Simulation summary

We ran RPBE on a single W adatom on two layers of pseudomorphic Ti on Ta(110) (remark: the same calculation in r2SCAN+rVV10 missed its lab check on metal adatoms; the added element's arrangement is assumed) and found that its adsorption energy from the free atom (negative if bound) is -5.297 eV.